Simulation summary

The (111) surface of vacancy-ordered double perovskite rubidium hexachloropalladate(IV) [Fm3̄m] (17.1 Å thick) was studied in PET-OMAD-S (machine-learned potential), where its surface energy per unit area equals 0.07 J/m².
Within r2SCAN+rVV10, the (110) surface of NbRh [P4/mmm] (10.0 Å thick) is found to have a work function φ of 4.45 eV.
Within SevenNet-l3i5 (machine-learned potential), the (001) surface of FeCoNi [P2/m] (12.3 Å thick) is found to have a surface energy per unit area of 1.24 J/m².
The (010) surface of FeB-type lanthanum monosilicide (4.0 Å thick) was studied in PET-MAD-S 1.6 (machine-learned potential), where its surface energy per unit area equals 0.99 J/m².
TiBr₄ (titanium(IV) bromide) [C2/c] was studied in PBE+D3(BJ), where its formation energy equals -1.40 eV/atom. As measured, TiBr4 (cubic, Pa-3) has a formation enthalpy of -619 kJ/mol.
The (111) surface of auricupride (AuCu₃) (4.4 Å thick) was studied in PBE, where its surface energy per unit area equals 1.08 J/m².
TiWN₂ [P6̄m2] was studied in MACE-MPA-0 (machine-learned potential), where its mean atomic volume equals 9.8 Å³ per atom.
A sheet of 2H-tin(IV) sulfide [P3̄m1] (3 layers thick) was studied in PBE0@PBE, where its electron affinity equals 4.63 eV. In the lab, SnS2 (P-3m1) shows an electron affinity of 4.2 eV.
Within SevenNet-l3i5 (machine-learned potential), a neutral missing In atom (v(In)) in ordered In₀.₅Ga₀.₅N [R3m] (28-atom cell, chemical potentials of the pure elements) is found to have a formation energy of 5.99 eV.
Within LDA, the (0001) surface of beta-Ge3N4 [P63/m] (7.8 Å film) is found to have a theoretical band gap of 0.56 eV.
The (010) surface of LiAuAsCl [Pmmn] (14.3 Å thick) was studied in PBEsol, where its work function φ equals 4.86 eV.
The (112̄0) surface of MoSi₃C₄ [P3m1] (6.2 Å thick) was studied in r2SCAN+rVV10, where its VBM depth below vacuum equals 5.06 eV.
Within PET-MAD-S 1.6 (machine-learned potential), a Se atom occupying a S lattice site (Se(S)) in shandite-type Ni₃Sn₂S₂ (1/8 substitution) is found to have a substitution energy E_sub of 0.50 eV.
TaNbAsP [Imm2] was studied in r²SCAN, where its D(E) averaged from about 0.2 eV below to about 0.2 eV above EF equals 0.156 states/eV per atom.
Within rev-vdW-DF2, a sheet of CdI2-type ferrous bromide (3 layers thick) is found to have a work function φ of 5.42 eV.
A (110) film of CoTi (ca. 8 Å thick) was studied in revPBE, where its work function φ equals 3.98 eV.